{"compound": "LiBeAl3Si33C36", "space_group": "Cm", "method": "r2SCANh", "calculated electronic band gap [eV]": 2.90}
{"compound": "As2O3", "space_group": "Pccn", "method": "r2SCAN", "calculated electronic band gap [eV]": 3.20, "experiment": "As2O3 (phase not stated): band gap 4.0 eV"}
{"compound": "LiSr2BiSe", "space_group": "P21/m", "method": "DD-r2SCANH with spin-orbit coupling", "calculated electronic band gap [eV]": 1.30}
{"compound": "LiGdHg7Cd7Te8Se8", "space_group": "P1", "method": "HSE06", "calculated electronic band gap [eV]": 0.76}
{"compound": "Rb11Na6MoBi5Cl", "space_group": "P31m", "method": "HSE06", "calculated electronic band gap [eV]": 0.68}
{"compound": "RbK6Mo3O13", "space_group": "P-1", "method": "r2SCAN+U", "calculated electronic band gap [eV]": 2.01}
{"compound": "K2Ni(CN)2", "space_group": "P42/mnm", "method": "r2SCAN+rVV10", "calculated electronic band gap [eV]": 1.08}
{"compound": "EuZn7Ni8(CN)32", "space_group": "C2", "method": "r2SCAN", "calculated electronic band gap [eV]": 0.45}
{"compound": "Ba2MgH2Se2", "space_group": "I4/mmm", "method": "HSE06", "calculated electronic band gap [eV]": 3.09}
{"compound": "Bi2Hf24Zr11Ge11O96", "space_group": "P1", "method": "HSE06", "calculated electronic band gap [eV]": 2.46}
{"compound": "SnMoO4", "space_group": "Pnma", "method": "r2SCAN", "calculated electronic band gap [eV]": 2.59}
{"compound": "BiMg2O2(PO4)", "space_group": "Cmcm", "method": "r2SCAN+rVV10", "calculated electronic band gap [eV]": 4.27}